First-principles data

r2SCAN meta-GGA gives MnFeRu2Al2 [P4/mmm] a density of 7.65 g cm⁻³, an energy relative to competing phases of 149 meV atom⁻¹, a cohesive energy (E_coh) of 4.98 eV atom⁻¹ and a density of states at the Fermi level of 0.44 per eV per atom.

r2SCAN meta-GGA predicts that CaFeIn3O4 [Pmmn] has a density of 6.33 g cm⁻³, an energy relative to competing phases of 219 meV atom⁻¹, a cohesive energy (E_coh) of 4.35 eV atom⁻¹ and a density of states at the Fermi level of 0.16 per eV per atom.

r2SCAN+rVV10 gives ScInSb2 [Pc] a density of 5.75 g cm⁻³, an energy relative to competing phases of 68 meV atom⁻¹, a cohesive energy (E_coh) of 3.71 eV atom⁻¹ and a density of states at the Fermi level of 0.17 per eV per atom.

HSE06 hybrid DFT predicts that Cu2RuO5 [P2/m] has a density of 6.32 g cm⁻³.

r2SCAN+rVV10 predicts that CoGaNbS4 [Pnnm] has a density of 4.33 g cm⁻³, an energy relative to competing phases of 46 meV atom⁻¹ and a cohesive energy (E_coh) of 4.78 eV atom⁻¹.

r2SCAN meta-GGA gives Nb4C3N [R-3m] a density of 7.84 g cm⁻³, an energy relative to competing phases of 45 meV atom⁻¹, a cohesive energy (E_coh) of 7.44 eV atom⁻¹ and a density of states at the Fermi level of 0.30 per eV per atom.

r2SCAN meta-GGA gives Zr2ON2 [Immm] a density of 5.37 g cm⁻³ and a cohesive energy (E_coh) of 7.05 eV atom⁻¹.

r2SCAN+rVV10 gives Co2Zr2TaN5 [Cm] a density of 8.38 g cm⁻³, an energy relative to competing phases of 96 meV atom⁻¹ and a cohesive energy (E_coh) of 6.56 eV atom⁻¹.

r2SCAN meta-GGA gives MnNiAs [Pnma] a density of 7.53 g cm⁻³, an energy relative to competing phases of 17 meV atom⁻¹, a cohesive energy (E_coh) of 3.98 eV atom⁻¹ and a density of states at the Fermi level of 0.24 per eV per atom.

r2SCAN+rVV10 gives MnSc2Se4 [C2/m] a density of 4.81 g cm⁻³ and a cohesive energy (E_coh) of 4.91 eV atom⁻¹.

r2SCAN+rVV10 predicts that Bi2IrO7 [C2/c] has a density of 9.64 g cm⁻³, an energy relative to competing phases of 162 meV atom⁻¹, a cohesive energy (E_coh) of 4.12 eV atom⁻¹ and a density of states at the Fermi level of 0.13 per eV per atom.

r2SCAN meta-GGA predicts that Ge2Sb [R-3m] has a density of 5.25 g cm⁻³, an energy relative to competing phases of 56 meV atom⁻¹ and a cohesive energy (E_coh) of 3.38 eV atom⁻¹.

r2SCAN+rVV10 predicts that As2TeS2 [P21/c] has a density of 4.38 g cm⁻³, an energy relative to competing phases of 9 meV atom⁻¹ and a cohesive energy (E_coh) of 3.08 eV atom⁻¹.

r2SCAN meta-GGA predicts that InRuO4 [Pnc2] has a density of 6.68 g cm⁻³, an energy relative to competing phases of 19 meV atom⁻¹ and a cohesive energy (E_coh) of 4.70 eV atom⁻¹.

r2SCAN+U+rVV10 gives NiSc2SbO6 [R3] a density of 4.97 g cm⁻³.

r2SCAN meta-GGA gives CaAlSn5 [P3] a density of 4.96 g cm⁻³, an energy relative to competing phases of 44 meV atom⁻¹, a cohesive energy (E_coh) of 3.33 eV atom⁻¹ and a density of states at the Fermi level of 0.14 per eV per atom.

r2SCAN+rVV10 gives ScCr3As3 [C2/m] a density of 5.86 g cm⁻³, an energy relative to competing phases of 61 meV atom⁻¹, a cohesive energy (E_coh) of 4.15 eV atom⁻¹ and a density of states at the Fermi level of 0.39 per eV per atom.

r2SCAN meta-GGA gives LaGaSiO5 [C2/c] (treated as non-magnetic) a density of 5.51 g cm⁻³ and a cohesive energy (E_coh) of 6.23 eV atom⁻¹.

r2SCAN meta-GGA gives B33 titanium nickelide [Cmcm] a density of 6.54 g cm⁻³, an energy relative to competing phases of -32 meV atom⁻¹, a cohesive energy (E_coh) of 5.07 eV atom⁻¹ and a density of states at the Fermi level of 0.38 per eV per atom. As measured, TiNi (high-temperature phase, Pm-3m) has a density of 6.45 g/cm³ (Nitinol, near-equiatomic).

r2SCAN+rVV10 gives Ca5P3 [Pnma] a density of 2.48 g cm⁻³, an energy relative to competing phases of 12 meV atom⁻¹ and a cohesive energy (E_coh) of 4.00 eV atom⁻¹.

r2SCAN+rVV10 predicts that Sc4Ge4NO2F27 [P1] has a density of 3.14 g cm⁻³ and a cohesive energy (E_coh) of 4.87 eV atom⁻¹.

r2SCAN meta-GGA gives TaWMn4Al4Si8 [Cmmm] a density of 6.68 g cm⁻³, an energy relative to competing phases of 71 meV atom⁻¹, a cohesive energy (E_coh) of 4.74 eV atom⁻¹ and a density of states at the Fermi level of 0.10 per eV per atom.

r2SCAN meta-GGA gives Li6Ta3Cl13 [Fm-3m] a density of 3.37 g cm⁻³, an energy relative to competing phases of 82 meV atom⁻¹ and a cohesive energy (E_coh) of 4.02 eV atom⁻¹.

r2SCAN meta-GGA gives V2CN [P63/mmc] a density of 6.02 g cm⁻³, a cohesive energy (E_coh) of 6.35 eV atom⁻¹ and a density of states at the Fermi level of 0.462 per eV per atom.

r2SCAN meta-GGA predicts that YGe3N3 [P1] has a density of 5.27 g cm⁻³, an energy relative to competing phases of 85 meV atom⁻¹ and a cohesive energy (E_coh) of 4.86 eV atom⁻¹.

r2SCAN meta-GGA gives Ta3Ni2Ga [P-3m1] a density of 13.62 g cm⁻³, an energy relative to competing phases of 148 meV atom⁻¹, a cohesive energy (E_coh) of 6.18 eV atom⁻¹ and a density of states at the Fermi level of 0.60 per eV per atom.

r2SCAN meta-GGA predicts that Ca2Au2O3 [Pmma] has a density of 7.88 g cm⁻³, an energy relative to competing phases of 156 meV atom⁻¹ and a cohesive energy (E_coh) of 4.58 eV atom⁻¹.

r2SCAN meta-GGA gives Ni2TaSi [Pmn21] a density of 10.82 g cm⁻³, an energy relative to competing phases of 80 meV atom⁻¹, a cohesive energy (E_coh) of 6.03 eV atom⁻¹ and a density of states at the Fermi level of 0.62 per eV per atom.

r2SCAN meta-GGA gives RhRu2O6 [P42/mnm] a density of 7.10 g cm⁻³, an energy relative to competing phases of -3 meV atom⁻¹ and a density of states at the Fermi level of 0.23 per eV per atom.

r2SCAN+rVV10 gives Co2FeRuS5 [Cm] a density of 4.85 g cm⁻³, an energy relative to competing phases of 211 meV atom⁻¹, a cohesive energy (E_coh) of 4.49 eV atom⁻¹ and a density of states at the Fermi level of 0.38 per eV per atom.

r2SCAN meta-GGA predicts that ScTa6Ge [Cmcm] has a density of 13.58 g cm⁻³, an energy relative to competing phases of 42 meV atom⁻¹, a cohesive energy (E_coh) of 7.17 eV atom⁻¹ and a density of states at the Fermi level of 1.05 per eV per atom.

r2SCAN meta-GGA predicts that Zn2InO4 [Fd-3m] has a density of 6.31 g cm⁻³, an energy relative to competing phases of 186 meV atom⁻¹, a cohesive energy (E_coh) of 3.80 eV atom⁻¹ and a density of states at the Fermi level of 0.39 per eV per atom.